Task: estimate the LDA result for a neutral Se monovacancy (site 2 of 3) in ordered Ga$_{2}$Se$_{1.5}$Te$_{1.5}$ (Cm, monoclinic) (30-atom cell, μ$_{i}$ = μ$_{i}$(pure element)) (remark: doubtful: it includes the strain energy of another functional's geometry).
Answer: formation energy 2.2 eV

Task: estimate the HISS+SOC result for the (010) surface of Be$_{2}$ZnTe$_{3}$ (beryllium zinc telluride) (Cc, monoclinic) (18.3 Å thick layer).
Answer: calculated E$_{g}$ (direct) 2.877 eV